DFT results

According to hybrid DFT (HSE06), interstitial H near the interface of pseudomorphic Si0.5Ge0.5 on Si(001) (1.4 Å into the Si from interface 1, bonded to 2 Si at charge +1, bonded to 1 Si at charge -1) (remark: one site in one model; this method missed its lab check) has an effective correlation energy U_eff at charge state 0 of -0.50 eV. At the RPBE on rescaled rev-vdW-DF2 geometries level, Ga replacing one Si atom in the outermost atomic layer of the Si-terminated (112) surface of tetragonal MoSi2 (remark: the same calculation in rev-vdW-DF2 missed its lab check on pure metals) shows a Ga-on-Si defect formation energy E_f (chemical potentials: gas-phase GaH3 − 3/2 H2 for Ga, elemental solid for Si) of -1.45 eV and a segregation energy relative to the equivalent site 4.4 Å below the surface (negative if this site is favored) of -0.98 eV. At the harmonic transition-state theory on rev-vdW-DF2 level, the cleavage of adsorbed COH into OH* and C* at the PtSi(011) surface terminated by Si atoms (Miller indices for b < a < c) (remark: this method missed its lab check on barriers; the surface itself rearranges) shows a log10(k1/s⁻¹), forward step, T = 200 °C of -2.3, a log10(k1/s⁻¹), forward step, T = 300 °C of 0.3 and a log10(k1/s⁻¹), forward step, T = 400 °C of 2.2. According to rev-vdW-DF2, SiHI3(ads) → SiHI2(ads) + I(ads) on Si-terminated C54-phase TiSi2(111) has a stretched Si-I bond length in the TS geometry (bond breaking) of 2.60 angstrom, a modulus of the imaginary harmonic frequency of the transition structure on a rigid slab of 26 cm⁻¹, a net Bader charge of the adsorbate at the transition state of -0.15 e and a ZPE correction to Ea,fwd of -0.02 eV. At the hybrid DFT (HSE06) level, wurtzite ZnO with Sr on 4.17% of the cation sites (stress-free, one quasi-random Zn46Sr2O48 cell, single domain) (remark: not checked against measurements) shows an elastic tensor component C11 of 202 GPa, an elastic tensor component C12 of 116 GPa, an elastic tensor component C13 of 102 GPa, an elastic tensor component C33 of 203 GPa and an elastic tensor component C44 of 41 GPa. At the DFT (r2SCAN) level, O vacancy with added H near the amorphous HfO2/amorphous InGa3Zn2O8 interface (distance from interface 2 into the amorphous InGa3Zn2O8: 0.7 Å) (remark: one site in one model; not checked against measurements) shows a hydrogen binding energy (positive when bound, relative to the free atom) for a charge-conserving reaction at q = +1 of 3.28 eV. According to HSE06 on r2SCAN+rVV10 geometries, scandium-doped o-HfO2 (Pbcn), dopant content 6.25% of cation sites, compensating oxygen-vacancy content 1.56% of oxygen sites (epitaxial constraint: polar phase (001), biaxial strain -3%, orientation of lowest energy for this phase, 1 SQS, Hf30Sc2O63) (remark: not checked against measurements) has an energy relative to the polar orthorhombic Pca2_1 film of -52.6 meV per formula unit. According to r2SCAN+rVV10, polar orthorhombic (Pca21) ZrO2 with Ga on 3.12% of the cation sites and Nb on 3.12% of the cation sites (zero stress, one Zr30GaNbO64 SQS supercell, best unconstrained minimum-energy path found for switching 32 f.u.) has a cell volume per cation at the saddle point of 33.84 Å3 and a computed band-gap energy (at the transition state) of 3.8 eV. At the PBE0-D3(BJ)//ωB97X-D3(BJ) level, the gas-phase ion-pair formation e⁻ + InH3(NH3) → InH3⁻ + NH3⁺ + e⁻ (remark: not checked against measurements) shows a thermochemical threshold at 0 K of 10.15 eV. At the r2SCAN-D4//PBE0-D3(BJ) level, the gas-phase reaction SiH2I2 → SiI2 + H2 (remark: the same calculation in ωB97M-V missed its lab check) shows an enthalpy of activation at 298 K (one step) of 247.0 kJ mol⁻¹. At the rev-vdW-DF2 level, Cp adsorbed on Ru/Si-terminated CsCl-type RuSi(110) (remark: this method missed its lab check) shows an E_f (vs. CH4(g), H2(g)) of 5.10 eV. At the optB88-vdW//rev-vdW-DF2 level, the reaction H2O2* → 2 OH* on Cu(111) (remark: not checked against measurements) shows a reaction energy for separately adsorbed reactants and products of -3.26 eV. According to rev-vdW-DF2, cyclo[CH2CH2CH2CHCH]* on Al-terminated Al3Ti(110) has a max. C-C bond length (adsorbate) of 1.55 angstrom. According to PBEsol (partly with r2SCAN force constants) + T-matrix and Boltzmann transport, H_i in zinc blende aluminum phosphide (F-43m) (charge +1, defect conc. 1E20 cm-3, w/o free-carrier scattering) (remark: the same calculation in r2SCAN missed its lab check on dopants that give free carriers; the defect's scattering is probably a little low; rough, as an atom is too loosely held to be harmonic; rough, as it relaxed to another structure than r2SCAN's; that move may be an artifact of one k-point) has a mean phonon scattering rate at 1 THz due solely to defect-induced IFC changes of 1.4 ns⁻¹, a mean phonon scattering rate at 1.5 THz due solely to defect-induced IFC changes of 17 ns⁻¹, a mean phonon scattering rate at 2 THz due solely to defect-induced IFC changes of 170 ns⁻¹, a mean phonon scattering rate at 3 THz due solely to defect-induced IFC changes of 75 ns⁻¹, a mean phonon scattering rate at 4 THz due solely to defect-induced IFC changes of 62 ns⁻¹ and a mean phonon scattering rate at 6 THz due solely to defect-induced IFC changes of 64 ns⁻¹. At the RPBE-D3//r2SCAN+rVV10 level, Si(nPr)Cl3 adsorbed on amorphous HfO2 with 6.7 OH per nm² (coverage 0.84 per nm², reacted: split into SiC3H7Cl2 (on O) and Cl (on Hf), 1 Si-Cl bond opened) (remark: not checked against measurements; one small patch, and a learned potential made the glass; other products may be lower) shows a reactive adsorption energy from the gas (negative if exothermic) of -1.69 eV. According to hybrid DFT (HSE06), Ga_i in zinc blende gallium phosphide (charge 0, spin 1/2, about Cs symmetry, nucleus: Ga with 3 P at 2.30 to 2.43 Å and 1 Ga at 2.67 Å, part of the defect and with the most spin) (remark: this charge is never the stable one; the state is in doubt; the isotropic part lacks core polarization) has a smallest-magnitude principal value of the ⁶⁹Ga hyperfine tensor of 1678 MHz, an intermediate-magnitude principal value of the ⁶⁹Ga hyperfine tensor of 1681 MHz and a gallium-69 hyperfine parameter along the principal axis of strongest coupling of 1920 MHz. According to LAK on r2SCAN geometries, the threading edge (a-type) dislocation in InN (P63mc) (Burgers vector 1/3⟨11-20⟩, line along [0001], glide plane (1-100), lowest core structure found, dipole array with cores 19 Å apart) (remark: the same calculation in HSE06 missed its lab check; a filled level lies in the conduction band, which a lone core would probably empty) has a highest occupied electronic state referenced to the bulk valence band edge (bulk Eg = 0.23 eV) of 0.68 eV and an energy of the lowest empty state with respect to the top of the bulk valence band, at a bulk energy gap of 0.23 eV of 0.83 eV. According to RPBE//r2SCAN+rVV10, the etch reaction NiCl2(s) + CH3SH(g) → NiCl(SCH3)(g) + HCl(g) of bulk solid phase of NiCl2 (R-3m) (remark: only r2SCAN+rVV10 has a lab check's verdict) has an overall ΔE per removed atom of 1.12 eV. At the RPBE//rev-vdW-DF2 level, the reaction Al(EtCp)* → Al* + (EtCp)* on Al/Ni-terminated NiAl(110) shows an intrinsic activation energy of the surface step, from the adsorbed reactant of 2.36 eV and an energy of the activated complex relative to the reactant in the gas phase of 0.70 eV. According to HSE06 on r2SCAN geometries, an O atom (neighbours Ga at 1.81 Å (which has 3 O), In at 2.09 Å (6 O), In at 2.09 Å (5 O); 2.91 Å from the defect) at an O vacancy (charge +1; the missing O was bonded to 1 In, 1 Ga and 1 Zn; nearest metals Ga at 1.9 Å, In at 2.1 Å, Zn at 2.1 Å, Zn at 3.4 Å and Ga at 3.5 Å) in amorphous In-Ga-Zn oxide (In:Ga:Zn = 1:2:1) (remark: not checked against measurements; a learned potential made the glass; this form is never the stable one in HSE06) has a ¹⁷O Fermi contact term of -28.4 MHz, an oxygen-17 principal hyperfine parameter A of smallest magnitude of -21.3 MHz, a principal ¹⁷O hyperfine coupling constant of intermediate magnitude of -21.5 MHz and a principal ¹⁷O HFCC (largest in magnitude) of -42.3 MHz. At the LAK level, C15b SnCu4Mg (r2SCAN-relaxed structure) shows a ρ₀ × λ, isotropic constant electron mean free path of 22.9 ×10⁻¹⁶ Ω m². According to harmonic transition-state theory on r2SCAN+rVV10//rev-vdW-DF2, the reaction CoCp2* → Co(cyclo[CCHCHCHCH])(Cp)* + H* on Co/Si-terminated CoSi(100) (remark: the same calculation in rev-vdW-DF2 missed its lab check on barriers; the slab's lower magnetic state isn't used) has a log10 of the reverse reaction rate per site in s⁻¹ at unit coverages and 300 °C of 0.6 and a log10 of the fraction of gas-phase collisions with the surface that lead to reaction at 300 °C of 0.0. According to r2SCAN+rVV10, the reaction Sr-O + H2O → Sr-OH + H-O of one molecule with one Sr-O bond in SrTiO3 (amorphous) (for the bond that gave the lowest TS in the search) (remark: barely checked against measurements; a learned potential made the glass; probably about 0.2 eV too low, to judge by coupled cluster on molecules; the search is unsure in glasses with a metal; the attacked bond doesn't fully break) has a reaction barrier measured from the molecule's most stable state beside the bond of 0.03 eV. According to a collision-limit estimate on ωB97M(2)//PBE0-D3(BJ), the gas-phase reaction Fe(acnac)2 → Fe(acnac) + acnac (acnac: 4-methylamino-3-penten-2-onato) (remark: not checked against measurements; a ground state's spin is unsure) has a log10(k∞,max/s⁻¹) at 200 °C of -29.5, a log10(k∞,max/s⁻¹) at 300 °C of -20.7 and a log10(k∞,max/s⁻¹) at 400 °C of -14.6. According to r2SCAN ΔSCF, Ag_i in alpha-quartz silica (charge +1, atom: O with 2 Si at 1.65 Å and 1 Ag at 2.23 Å, 2.2 Å from the defect) (remark: such values missed their lab check) has an O 1s core-electron binding energy shift (ΔCEBE) relative to the pristine lattice of 1.31 eV, an initial-state term of ΔEB(O 1s) (defective minus perfect crystal) of 1.69 eV and a final-state relaxation contribution to the O 1s BE shift from the perfect-lattice value of -0.38 eV. According to PBE0-D3(BJ) on r2SCAN+rVV10 geometries, the reaction Si-N + H2O → Si-OH + H-N of one molecule with one Si-N bond in SiN:H (Si-rich, amorphous, H content 13 at.%, model Si52N56H16) (one representative scissile bond of 1.75 Å making angles of 108° and 125° at N, first shells: 1 H and 3 N around the attacked Si, 3 Si around the leaving N) (remark: the same calculation in r2SCAN+rVV10 missed its lab check on reaction energies; the glass is a bond-switching model; the attacked bond doesn't fully break) has a net reaction energy E_rxn (reference: molecule in vacuum and empty glass matrix, negative values favorable) of 0.97 eV. According to scalar-relativistic ωB97M-V, an isolated La⁰–Bi⁰ atom pair (lowest-lying state found, measured from the free-atom dissociation limit) (remark: not checked against measurements) has an interaction potential at an internuclear distance of 0.9 Å of 616.3 eV, an interaction potential at an internuclear distance of 1 Å of 395.8 eV and an interaction potential at an internuclear distance of 1.1 Å of 260.5 eV. At the scalar-relativistic r2SCAN level, an isolated pair of neutral Be and W atoms (lowest electronic state found, the interaction energy over the bare nuclei's repulsion) (remark: not checked against measurements; lacks spin-orbit coupling, which matters here) shows a φ(r = 2.2 Å) of -0.000744. According to r2SCAN+rVV10, anatase TiO2 co-doped with 1 Ba on Ti and 2 F on O sites per 8 formula units (lowest-energy configuration in the search, zero-stress geometry, symmetry P-42m) (remark: not checked against measurements) has an ECN of Ba of 6, a max. Ba displacement from ideal site of 0.00 angstrom, a max. O displacement from ideal site of 0.78 angstrom and a max. F displacement from ideal site of 0.99 angstrom. According to r2SCAN+rVV10, wurtzite-type AlN with indium substituted on 16.7% of the cation sites ((0001) film, equibiaxial strain -3%, one SQS realization (Al40In8N48), lowest unconstrained path found for polarization switching in 48 f.u.) has a cell volume per cation at the saddle point of 21.93 Å3, an axial ratio c/a of the saddle-point configuration of 1.739 and a computed band-gap energy (at the transition state) of 2.9 eV. According to hybrid DFT (HSE06), hexagonal BiIn2 (P63/mmc) (r2SCAN-relaxed structure) (remark: without dispersion, so weakly bound layers or chains may lie too far apart) has a mean Fermi velocity vF of 11.6 ×10⁵ m/s. At the RPBE//rev-vdW-DF2 level, the step *Ir(acac)3 → *Ir(CH3C(O)CC(CH3)O)(acac)2 + *H on the (111) facet of iridium (acac: acetylacetonate) (remark: the reactant is unbound in this method, so this means little) shows an intrinsic activation energy of the surface step, from the adsorbed reactant of 0.55 eV.